r2SCAN+rVV10, from the optical spectrum predicts that Ni2 Sb2 Sr1 (I4/mmm) has a conduction-electron plasma energy of 4.70 eV.
r2SCAN meta-GGA gives Y2ScOsC4 (Immm) a formation energy ΔEcp relative to the most competing phases of 91 meV/atom and a D(EF) of 0.32 per eV per atom.
r2SCAN meta-GGA gives Ag1 Ge2 Li1 Te3 (Cm) a formation energy from the elements of -0.24 eV per atom.
r2SCAN, of the electrons alone, at long wavelengths gives Br5 Na1 Sn2 (C2/c) a refractive index anisotropy (Δn) of 0.175 and a refractive index n of 2.198.